Calculated properties

LiB3O4F2 in P-4
functional: rev-vdW-DF2
magnetization M: 0.0 μB per atom

Ba8Sr5Au4Si2 in Immm, orthorhombic
functional: PBE
magnetization M: 0.0 μB per atom

Sc4Ru7SiAs5 in I4mm, tetragonal
functional: r2SCAN
magnetization M: 0.0 μB per atom

Tl2PbCl4 in I-42d, tetragonal
functional: r2SCAN+rVV10
magnetization M: 0.0 μB per atom

MnFeO4 in Cmcm, orthorhombic
functional: r2SCAN+U
magnetization M: 0.5 μB per atom

Cu2Co9O11 in P-1
functional: r2SCAN
magnetization M: 0.0 μB per atom

LuSc(BO3)2 in R-3, rhombohedral
functional: PBE
magnetization M: 0.0 μB per atom

ScRuAs in P-62m, hexagonal
functional: r2SCAN+rVV10
magnetization M: 0.0 μB per atom